First-principles data

PET-MAD-S 1.6 (machine-learned potential) gives monoclinic HfTi2 (#12) a formation energy of 0.12 eV/atom.
PET-MAD-S 1.6 (machine-learned potential) gives monoclinic Au4Pb2P3Sb (#8) a formation energy of -0.06 eV/atom.
PBE+D3 predicts that monoclinic Cs2Mg2Br3I3 (#6) (remark: doubtful: it includes the strain energy of another functional's geometry) has a formation energy of -1.73 eV/atom.
DFT (PBE) predicts that Mg4ZnO5 (C2/m) (remark: doubtful: it includes the strain energy of another functional's geometry) has a formation energy of -2.40 eV/atom.
r²SCAN+rVV10 predicts that a sheet of TiPtSe2Te2 (Pm) (1 layer) (remark: doubtful: it includes the strain energy of another functional's geometry) has a formation energy of -0.61 eV/atom.
MACE-MPA-0 (machine-learned potential) predicts that beta-AgMgSb (#129) has a formation energy of -0.14 eV/atom.
DFT (PBEsol) gives chalcopyrite AgInSe2 a formation energy of -0.37 eV/atom. In the lab, it shows a formation enthalpy of -241.8 kJ/mol.
r2SCAN meta-GGA gives monoclinic Al2TaNbO8 (#8) a formation energy of -2.90 eV/atom.